According to r²SCAN, the F-Al pair (F_i–Al_Si) in diamond cubic Si (net charge 0 e) (remark: such values missed their lab check; one k-point can split like atoms by about 0.3 eV; the frozen core may make Si's shifts 10 to 20% too large) has an initial-state Si 2p binding-energy shift from the perfect crystal (one atom 4.4 Å from the defect's centre) of 0.10 eV.